Calculated properties

Compound; Space group; Case; Method; Result
Pt3Ni2Ag; P4/mmm, #123; -; r2SCAN; "mean density of states in a window of roughly ±0.2 eV centred on E_F 0.811 states/eV per atom; spin polarization around the Fermi energy -57.33 %; maximum local spin moment 1.023 Bohr magnetons"
Fe2PtPd; P4/mmm, #123; biaxially strained by +0.8% in the (001) plane; PBEsol; "mean density of states in a window of roughly ±0.2 eV centred on E_F 0.675 states/eV per atom; Fermi-surface average of v_F 4.452 10⁵ m/s; spin polarization around the Fermi energy -45.76 %; maximum local spin moment 2.945 Bohr magnetons; E(ε) − E(0) 1.376 meV/atom; mean in-plane stress σ_∥ (positive = tensile) 2.101 GPa"
BaCuSn; P63/mmc, #194; -; LDA (VWN); mean density of states in a window of roughly ±0.2 eV centred on E_F 0.842 states/eV per atom
TiTaN2; P-3m1, #164; cell parameters taken from HfTaN2; LDA+SOC; "mean density of states in a window of roughly ±0.2 eV centred on E_F 0.609 states/eV per atom; Fermi-surface average of v_F 3.236 10⁵ m/s"
LaCuRhGe2; I-4m2, #119; -; WC; mean density of states in a window of roughly ±0.2 eV centred on E_F 0.705 states/eV per atom
IrAgCuAl; F-43m; on the lattice of IrPdCuAl; r2SCAN; "mean density of states in a window of roughly ±0.2 eV centred on E_F 0.325 states/eV per atom; Fermi-surface average of v_F 8.021 10⁵ m/s"
Co4Pt; Immm; on the lattice of Co4Ni; HSE06; "mean density of states in a window of roughly ±0.2 eV centred on E_F 0.337 states/eV per atom; spin polarization around the Fermi energy -35.31 %; maximum local spin moment 2.203 Bohr magnetons"
TaWSe2Te2; P3m1, #156; -; MS-PBEl; mean density of states in a window of roughly ±0.2 eV centred on E_F 0.509 states/eV per atom
Ni3InSi2; P6/mmm; -; r2SCAN; "mean density of states in a window of roughly ±0.2 eV centred on E_F 0.286 states/eV per atom; directionally averaged bare plasma frequency 4.934 eV; intraband plasma energy for polarisation parallel to the basal plane 3.577 eV; Drude ħω_p (c-axis component) 6.888 eV; mean ρ_0 × λ over crystal directions 14.94 10⁻¹⁶ Ω m²; resistivity–mean free path product in the basal plane 23.54 10⁻¹⁶ Ω m²"
Mo5Ir; Cmmm, #65; -; PBEsol; "mean density of states in a window of roughly ±0.2 eV centred on E_F 1.134 states/eV per atom; G_VRH 99.22 GPa; Hill Young's modulus E_H 267.0 GPa; ν_H 0.345; polycrystalline longitudinal sound velocity 5.859 km s⁻¹; shear sound speed (polycrystalline) 2.847 km s⁻¹"
Sm2Rh6BC; Fm-3m, #225; -; PBEsol+SOC; "mean density of states in a window of roughly ±0.2 eV centred on E_F 2.274 states/eV per atom; maximum local spin moment 5.144 Bohr magnetons; maximum absolute site-resolved orbital moment m_orb 2.146 Bohr magnetons"
Ba2Zn2SiGe; P-6m2; -; r2SCAN; "mean density of states in a window of roughly ±0.2 eV centred on E_F 0.213 states/eV per atom; directionally averaged bare plasma frequency 1.950 eV; intraband plasma energy for polarisation parallel to the basal plane 2.261 eV; Drude ħω_p (c-axis component) 1.088 eV; mean ρ_0 × λ over crystal directions 64.89 10⁻¹⁶ Ω m²; resistivity–mean free path product in the basal plane 50.24 10⁻¹⁶ Ω m²"
ZnAgIn; P4/nmm, #129; cell parameters taken from AuAgIn; optB88-vdW; mean density of states in a window of roughly ±0.2 eV centred on E_F 0.261 states/eV per atom
Ga4Sb3As; P3m1, #156; -; rVV10; mean density of states in a window of roughly ±0.2 eV centred on E_F 0.043 states/eV per atom
Nb2GeC MAX phase; -; cell parameters taken from Nb2AuC; TPSS; mean density of states in a window of roughly ±0.2 eV centred on E_F 0.524 states/eV per atom
MgLaCu2P2; P-3m1, #164; -; PBEsol; "mean density of states in a window of roughly ±0.2 eV centred on E_F 0.276 states/eV per atom; G_VRH 42.69 GPa; Hill Young's modulus E_H 111.1 GPa; elastic stiffness c11 214.3 GPa; elastic stiffness c12 68.97 GPa; elastic stiffness c13 58.50 GPa"